Crystal; Symmetry; Method; Formation energy [eV per atom]
Sr₂PtAl; R3m; MS-PBEl; -0.6